bare cubic TaN(100), distorted, N atom (bonded to N, and to Ta of the surface) of intact adsorbed N2, coverage 0.65 per nm²
functional: r2SCAN on r2SCAN+rVV10 geometries
remark: the thin slab distorts; the surface is metastable, as it has a lower form
Bader charge of N (ground state): -0.29 e
Bader charge of N (with the core hole, counting its charge): -0.77 e
adsorbate's gain of Bader electrons with the core hole (which overstates the charge transfer): 1.07

amorphous Ga-Zn oxide (Ga:Zn = 1:2), Ga atom (bonded to 4 O; 3.01 Å from the defect) at interstitial H (charge +1; as a hydroxyl; nearest metals Ga at 2.5 Å, Zn at 2.5 Å, Zn at 2.8 Å, Ga at 3.0 Å and Zn at 3.3 Å)
functional: r²SCAN
remark: not checked against measurements; a learned potential made the glass; includes a lasting rearrangement of the glass; without the cell's charged background, about 0.2 eV higher per unit of positive charge; with the core hole its sign may differ
initial-state Ga 1s binding-energy shift (relative to its element's mean in the defect-free film): 0.14 eV
initial-state Ga 1s binding-energy shift (relative to the same atom without the defect): 0.17 eV

one Ca atom on free-standing monolayer 1H-WSe2 with O in place of one Se of the upper face, at the transition state for passing through
functional: r2SCAN+rVV10
height above the sheet's mid-plane: -1.81 Å
Bader charge of Ca: 1.38 e
Hirshfeld moment of Ca: 0.12 μB
net spin moment: 0.0 μB
shortest Ca-Se distance: 2.52 Å
shortest Ca-W distance: 2.89 Å

amorphous indium gallium oxide with an atomic In:Ga ratio of 2:1, O atom (neighbours Ga at 2.03 Å (which has 5 O), Ga at 2.04 Å (5 O), In at 2.18 Å (5 O), In at 2.37 Å (6 O); 2.42 Å from the defect) at interstitial H (charge -1; as H on metal; nearest metals Ga at 1.7 Å, In at 2.2 Å, In at 2.8 Å, Ga at 2.9 Å and Ga at 3.1 Å)
functional: HSE06 on r2SCAN geometries
remark: such values missed their lab check; a learned potential made the glass; the structure isn't a minimum in HSE06; usually not the lowest form at this charge
quadrupole coupling C_Q of ¹⁷O: -2.58 MHz
field-gradient asymmetry η: 0.60

amorphous gallium zinc oxide with an atomic Ga:Zn ratio of 2:1, O atom (bonded to 2 Ga and 1 Zn; 2.87 Å from the defect) at an O vacancy with one H 2.5 Å away (charge -1; as H on metal; the missing O was bonded to 2 Ga and 2 Zn; the metals nearest to the vacant site are Zn at 1.6 Å, Ga at 2.1 Å, Ga at 2.2 Å, Zn at 2.4 Å and Ga at 3.6 Å)
functional: r²SCAN
remark: such values missed their lab check; a learned potential made the glass; metals trap two of the electrons
quadrupole coupling C_Q of ¹⁷O: 4.14 MHz
field-gradient asymmetry η: 0.51

reaction [Cu(H2O)4]⁺ + C5H10NO2S⁻ ⇌ [Cu(C5H10NO2S)(H2O)2] + 2 H2O in aqueous solution, ligand, in any protonation state: L-methioninate
functional: ωB97M-V/SMD//B3LYP-D4 with 12 explicit outer waters plus a DLPNO-CCSD(T) correction found without them
remark: the same calculation in ωB97M-V/SMD missed its lab check; the method's mean absolute error on like measurements is 2.3 log units
log10 of the binding constant at 25 °C: 9.8

Sr-site co-substituted SrZrO3 perovskite (1 La + 1 Na, 8-f.u. cell), lowest arrangement found, stress-free, space group Pm, pseudocubic axes a ≤ b ≤ c
functional: PBEsol on r2SCAN+rVV10 geometries
remark: not checked against measurements
mean Born effective charge of Sr along a: 2.46 e
mean Born effective charge of Sr along b: 2.46 e
mean Born effective charge of Sr along c: 2.55 e
mean Born effective charge of La along a: 4.33 e
mean Born effective charge of La along b: 3.93 e
mean Born effective charge of La along c: 3.80 e

anatase TiO2 [I41/amd], Bi on Ti's site, charge 0, spin 1/2, about D2d symmetry, nucleus: Ti with 6 O at 1.93 to 1.97 Å, 3.17 Å from the atom with the most spin, mean of 4 alike
functional: HSE
remark: this charge is never the stable one
principal ⁴⁷Ti hyperfine value (smallest in size): 1.88 MHz
principal ⁴⁷Ti hyperfine value (middle in size): 2.05 MHz
principal ⁴⁷Ti hyperfine value (largest in size): 2.91 MHz
core-polarization part of the isotropic ⁴⁷Ti hyperfine coupling: 0.74 MHz

bare monoclinic ZrO2(-111), O atom (bonded to H and O, and to Zr of the surface; donating an H bond to O) of intact adsorbed H2O2, coverage 0.75 per nm²
functional: HSE06 ΔSCF on r2SCAN+rVV10 geometries
remark: not checked against measurements; at best metastable, as a reacted form is lower; less sure, as electrons probably drifted into a level that the hole pulls down
core-level O 1s binding-energy shift (relative to O bonded to H and O in gaseous H2O2): -2.33 eV

single indium atom on the (100) face of aluminum
functional: r2SCAN+rVV10
remark: this method missed its lab check on barriers
hopping diffusion barrier in the easiest direction: 0.305 eV
barrier for exchange with a surface atom: 0.549 eV

amorphous indium zinc oxide with an atomic In:Zn ratio of 1:2, O atom (bonded to 4 Zn; 3.29 Å from the defect) at an O vacancy (charge 0; the missing O was bonded to 1 In and 3 Zn; nearest metals Zn at 1.7 Å, Zn at 1.8 Å, In at 2.2 Å, Zn at 2.7 Å and In at 3.0 Å)
functional: HSE06 on r2SCAN geometries
remark: such values missed their lab check; a learned potential made the glass; it may ionize in a larger cell; includes a lasting rearrangement of the glass
quadrupole coupling C_Q of ¹⁷O: 1.87 MHz

wurtzite ZnO, clean (10-10) surface, ordered monolayer of the carboxylic acid C13H26O2 (R-COOH → RCOO* + H*, R = dodecyl, H* on a surface anion), 3.98 molecules per nm², 2 per cell
functional: BEEF-vdW on rev-vdW-DF2 geometries
remark: not checked against measurements
reaction energy per molecule (from the uncoated surface and the gas, negative if favourable): -2.67 eV

unimolecular gas-phase decomposition of Co(CF3)(CO)3 to Co(CO)3 + CF3
functional: PBE0-D3(BJ)//ωB97X-D3(BJ)
remark: not checked against measurements; the double hybrid and the other functionals disagree; a ground state's spin is unsure
bond dissociation energy at 0 K: 1.80 eV

TS3 structure on the Si–Ge cleavage pathway of Si(GeH3)(SiH3)(OH)-GeH3 (a molecular model of SiGe) reacting with HF in water, 3 further explicit waters, etchant at 1 mol/L, associative path; at this point: 2 H transfers
functional: B3LYP-D4/C-PCM
Si-Ge distance (bond to the leaving group): 4.156 Å
magnitude of the imaginary frequency: 1141 cm-1

c-elemental silicon, pair made of an Au substitutional and a vanadium interstitial, net spin 2 μB at charge +2 and 1 μB at charge +1
functional: HSE
remark: may be a broken-symmetry spin state; such barriers missed their lab check, and real ones can be far lower
Marcus capture barrier (electron capture at charge +2): 2.49 eV
classical capture barrier from the configuration-coordinate curves (hole capture at charge +1): 0.00 eV
Marcus capture barrier (hole capture at charge +1): 0.00 eV

the reaction Ru(PF3)5* → Ru(PF3)4* + PF3* on Ru(0001) precovered with 5.0 O per nm², 1.59 nm² cell
functional: RPBE//rev-vdW-DF2
remark: the barrier may be too high, as the path starts above the reactants' lowest state; further bonds break past the saddle; the reactant is unbound in this method, so this means little
activation barrier from the adsorbed reactant: 3.24 eV

reaction Al(CH3CH(CH2)CH3)2(dmap)* → Al(CH3CH(CH2)CH3)2* + dmap* on Al-terminated Ni2Al3(10-11), dmap: 1-dimethylamino-2-propoxide
functional: rev-vdW-DF2
remark: this method puts whole depositions too far uphill
reaction energy (each species adsorbed separately): -0.29 eV

amorphous GeS2, one H2O molecule, at one cell's bottleneck, centred 2.45 Å from the nearest atom of the undisturbed glass, closest contact H to S 2.22 Å, at the transition state
functional: r2SCAN+rVV10
remark: a learned potential made the glass
Bader charge of the molecule: -0.05 e
longest bond length in the molecule: 0.976 Å
largest displacement of an atom of the glass: 0.76 Å
strain energy of the glass: 0.33 eV

reaction vtms* → Si(CH3)3* + CH2CH* on Al/Cu-terminated η2-CuAl(001) (axes b < c < a), vtms: vinyltrimethylsilane, SiC5H12
functional: r2SCAN+rVV10//rev-vdW-DF2
remark: not checked against measurements
reaction energy (each species adsorbed separately): 0.90 eV

diamond-cubic germanium [No. 227], Se_Ge defect, in its lowest form at each charge
functional: HSE
change in formation energy at a hydrostatic volume change of -1.5% (charge +1, Fermi level at the valence band top): 72 meV
change in formation energy at a hydrostatic volume change of +1.5% (charge +1, Fermi level at the valence band top): -72 meV
change in formation energy at -2% biaxial strain in the (001) plane (charge +1, Fermi level at the valence band top): 203 meV
change in formation energy at +2% biaxial strain in the (001) plane (charge +1, Fermi level at the valence band top): 31 meV
change in formation energy at -1% strain under uniaxial stress along [110] (charge +1, Fermi level at the valence band top): 92 meV
change in formation energy at +1% strain under uniaxial stress along [110] (charge +1, Fermi level at the valence band top): 5 meV

Al_Ga defect near the interface between amorphous Al2O3 and the amorphous InGaZnO4 beneath it, 0.3 Å into the amorphous InGaZnO4 from interface 2, at a site bonded to 5 O
functional: HSE
remark: one site in one model; this method missed its lab check
isotropic O-17 hyperfine coupling of the atom with the most spin (charge state +1): -63.3 MHz

fluorinated m-HfO2(001) with 7.6 bridging F/nm², F atom (in ClF2; bonded to Cl; F-Cl 1.65 Å) of reacted ClF3 (split into ClF2 (on O) and F (on Hf)), coverage 0.95 per nm²
functional: HSE06 ΔSCF on r2SCAN+rVV10 geometries
remark: its lab check passed, but had no case like this; one of several forms of this termination; the surface is metastable, as it has a lower form; other products may be lower; less sure, as electrons probably drifted into a level that the hole pulls down
core-level F 1s binding energy (from the vacuum level of the adsorbate-free surface, calibrated to one measured line): 692.76 eV

CH3CH(CH3)OH on (111)-oriented rhodium with a preadsorbed MeCp density of 1.9 × 10¹⁴ cm⁻², 1.57 nm² cell
functional: rev-vdW-DF2
longest C-C bond length within the adsorbate: 1.52 Å
C-O bond length within the adsorbate: 1.46 Å

gaseous Rh(hfac)(CO), name: carbonyl(hexafluoroacetylacetonato)rhodium
functional: G0W0@ωB97X-D3(BJ)//ωB97X-D3(BJ)
remark: not checked against measurements
binding energy of occupied level 13 (counted from the highest, with levels of like energy grouped): 16.0 eV
binding energy of occupied level 14 (counted from the highest, with levels of like energy grouped): 16.1 eV
binding energy of occupied level 15 (counted from the highest, with levels of like energy grouped): 16.1 eV
binding energy of occupied level 16 (counted from the highest, with levels of like energy grouped): 16.3 eV
binding energy of occupied level 17 (counted from the highest, with levels of like energy grouped): 16.9 eV
binding energy of occupied level 18 (counted from the highest, with levels of like energy grouped): 17.0 eV

indium(III) arsenide (InAs) [No. 216], Fe_In at the ISF on the (111) plane, charge 0, relative to its site in the bulk
functional: HSE06 on r2SCAN geometries (VASP)
remark: not checked against measurements
site energy (0.4 Å from the fault's middle towards the cation face, in hexagonal stacking): -0.014 eV
site energy (3.1 Å from the fault's middle towards the anion face, in hexagonal stacking): -0.014 eV

the aqueous oxidation of the Si-Ge bond of SiH2(GeH3)-GeH3 (a cluster model of SiGe) by H2O2, no further explicit waters, etchant at 1 mol/L, one-step oxidation
functional: r2SCAN-D4/SMD//B3LYP-D4
remark: this method missed its lab check; the change with temperature is unreliable; another saddle is lower in this method; ωB97M-V's barriers for Ge and SiGe are far above those from measured etch rates
log10 of the Eyring rate per bond in s⁻¹ (80 °C, 1 mol/L of etchant): -11.6

amorphous phase of In-Ga-Zn-O with 10:1:1 cation stoichiometry, O atom (bonded to 4 In; 3.90 Å from the defect) at interstitial H (charge -1; as a hydroxyl; nearest metals In at 2.4 Å, In at 2.5 Å, In at 2.7 Å, In at 2.9 Å and Ga at 3.2 Å)
functional: HSE06 on r2SCAN geometries
remark: such values missed their lab check; a learned potential made the glass; it may ionize in a larger cell; metals trap two of the electrons, and in HSE06 such forms are almost never as stable as charge +1; includes a lasting rearrangement of the glass
quadrupole coupling C_Q of ¹⁷O: -2.27 MHz

amorphous indium zinc oxide with an atomic In:Zn ratio of 2:1, O atom (bonded to 3 In and 1 Zn; 3.41 Å from the defect) at an O vacancy holding two H (charge 0; as two H on metals; the missing O was bonded to 1 In and 2 Zn; nearest metals Zn at 2.0 Å, In at 2.1 Å, Zn at 2.3 Å, In at 3.4 Å and In at 3.4 Å)
functional: HSE06 on r2SCAN geometries
remark: such values missed their lab check; a learned potential made the glass
quadrupole coupling C_Q of ¹⁷O: 3.30 MHz

thermal ALD of Cu on Cu(111) from Cu(acac)2, then HCHO, doses: 10 Pa for 2 s then 100 Pa for 10 s, with 5 s purges, acac: acetylacetonate
functional: a mean-field microkinetic model on r2SCAN+rVV10//rev-vdW-DF2 (worse than guessing on published processes)
remark: this model missed its lab check; the precursor already loosens a ligand as it lands; the model has no sink for the precursor's carbon, so any that stays limits growth; no sign that the precursor is stable; near this end, the cycles swing, perhaps falsely, and their mean is taken
highest temperature of the ALD window (scanned from 50 to 400 °C): 375 °C

amorphous phase of In-Ga-Zn-O with 3:1:2 cation stoichiometry, O atom (bonded to 3 In and 1 Zn; 2.88 Å from the defect) at an O vacancy holding two H (charge +2; as one H on metal and a hydroxyl; the missing O was bonded to 4 In; nearest metals In at 2.1 Å, In at 2.3 Å, In at 2.3 Å, In at 2.6 Å and Ga at 3.5 Å)
functional: HSE06 on r2SCAN geometries
remark: such values missed their lab check; a learned potential made the glass
quadrupole coupling C_Q of ¹⁷O: 4.08 MHz

BPSG (Si28B6P4O75 model, Si:B:P = 14:3:2), reaction Si-O + H2S → Si-SH + H-O of one molecule with one Si-O bond, at one 1.61 Å bond picked as typical, with the attacked Si bonded to 4 O, and the leaving O to 2 Si at an angle of 150° to the bond
functional: r2SCAN on r2SCAN+rVV10 geometries
remark: not checked against measurements; the glass is a bond-switching model
energy of the molecule beside the bond before it reacts (relative to the free gas and the empty glass): -0.02 eV

an O vacancy with added N near the interface of amorphous Al2O3 on amorphous InGaZn4O7, 6.4 Å into the amorphous InGaZn4O7 from interface 1
functional: HISS
remark: one site in one model; the passivant doesn't stay bonded at the defect; a nearby site is lower; a lower state of another sort isn't counted; includes a wider rearrangement of the stack; the same calculation in HSE06 missed its lab check
transition level above valence band of amorphous InGaZn4O7 (+5/+3): 1.81 eV
transition level above valence band of amorphous InGaZn4O7 (+5/+2): 1.76 eV